[r2SCAN] tetragonal Zr2CoIr3Si4 (zirconium cobalt iridium silicide) (P-4m2): mean Bader charge (Zr) = 1.78 e, mean Bader charge (Co) = -0.36 e, mean Bader charge (Ir) = -2.64 e, mean Bader charge (Si) = 1.18 e
[r²SCAN+U] monoclinic K3CuNi2F9 (potassium copper nickel fluoride) (C2/m): mean Bader charge (K) = 0.90 e, mean Bader charge (Cu) = 1.45 e, mean Bader charge (Ni) = 1.49 e, mean Bader charge (F) = -0.79 e
[r²SCAN+rVV10] tetragonal Nd2BiN (neodymium bismuth nitride) (P4/nmm): mean Bader charge (Nd) = 1.70 e, mean Bader charge (Bi) = -1.60 e, mean Bader charge (N) = -1.81 e
[r2SCAN] trigonal Pd4PtCu7 intermetallic (P-3m1): mean Bader charge (Pd) = -0.22 e, mean Bader charge (Pt) = -0.32 e, mean Bader charge (Cu) = 0.17 e